Calculated properties

r2SCAN+rVV10 predicts that nickel-site palladium (Pd_Ni) in PtNiCu2 (I4/mmm) (1 in 8) has a density of states within about 0.4 eV of the Fermi level of 1.018 states/eV per atom, a spin polarisation near the Fermi level of -34.80 %, a net spin moment of the cell of 4.23 μB and a largest spin moment on one atom of 0.614 μB.

PBEsol predicts that Ba2Mg4InGa3 (P-4m2) has a density of states within about 0.4 eV of the Fermi level of 0.648 states/eV per atom.

HSE06 gives cobalt-site manganese (Mn_Co) in LaCoIn5 (P4/mmm) (1 in 4) a density of states within about 0.4 eV of the Fermi level of 0.395 states/eV per atom, a spin polarisation near the Fermi level of -2.01 %, a net spin moment of the cell of 7.806 μB and a largest spin moment on one atom of 4.066 μB.

HSE12 gives neutral aluminum on the calcium site (Al_Ca) in Ca2MgGa3Al4 (P-4m2) (30-atom cell) a density of states within about 0.4 eV of the Fermi level of 0.225 states/eV per atom.

PBEsol predicts that copper-site palladium (Pd_Cu) (next to 3 Ag and 9 Cu) in CoAg2Cu (P3m1) (11.1% Pd) has a density of states within about 0.4 eV of the Fermi level of 0.603 states/eV per atom, a spin polarisation near the Fermi level of -49.18 %, a net spin moment of the cell of 15.03 μB and a largest spin moment on one atom of 1.766 μB.

r²SCAN predicts that a neutral Co vacancy in CoPt4 (I4/mmm) (25-atom cell) has a density of states within about 0.4 eV of the Fermi level of 1.093 states/eV per atom, a spin polarisation near the Fermi level of -20.44 %, a net spin moment of the cell of 14.51 μB and a largest spin moment on one atom of 2.268 μB.

WC predicts that a neutral Po vacancy in Ba2CuPoO6 (Fm-3m) (40-atom cell) has a density of states within about 0.4 eV of the Fermi level of 0.713 states/eV per atom.

HSE06 gives Pd10AgAu (P4/mmm) a density of states within about 0.4 eV of the Fermi level of 0.952 states/eV per atom.

SCAN+rVV10 predicts that Au substituting for Pd (site 2 of 4) in Fe2Pd9Bi (P4/mmm) (1 in 18) has a density of states within about 0.4 eV of the Fermi level of 0.664 states/eV per atom, a spin polarisation near the Fermi level of -47.15 %, a net spin moment of the cell of 18.36 μB and a largest spin moment on one atom of 3.565 μB.

LDA gives ZrTiAg8 (C2/m) a density of states within about 0.4 eV of the Fermi level of 0.471 states/eV per atom and an energy of mixing from ZrAg4 and TiAg4 in the Immm structure of 0.746 meV/atom.

HSE06 gives gallium-site zinc (Zn_Ga) in Ca5Ga2Al (Fmmm) (1 in 8) a density of states within about 0.4 eV of the Fermi level of 0.576 states/eV per atom.

AM05 predicts that a neutral nickel-site vacancy (V_Ni) (site 1 of 2) in La4Ni3Sb8 (Fmm2) (30-atom cell) has a density of states within about 0.4 eV of the Fermi level of 0.600 states/eV per atom.

HISS gives Mg4FePt5Pd4 (C2/m) (close pair) a density of states within about 0.4 eV of the Fermi level of 0.286 states/eV per atom, a spin polarisation near the Fermi level of -4.71 %, a net spin moment of the cell of 8.031 μB and a largest spin moment on one atom of 3.593 μB.

vdW-DF2 gives a neutral vanadium-site vacancy (v_V) (9-fold site) in V3Te2 (I4/mmm) (25-atom cell) a density of states within about 0.4 eV of the Fermi level of 0.799 states/eV per atom.

OFR2 gives PtNi2Cu3Al6 (P4mm) a density of states within about 0.4 eV of the Fermi level of 0.259 states/eV per atom.

r²SCAN predicts that VNiGa (P-6m2) has a density of states within about 0.4 eV of the Fermi level of 0.938 states/eV per atom.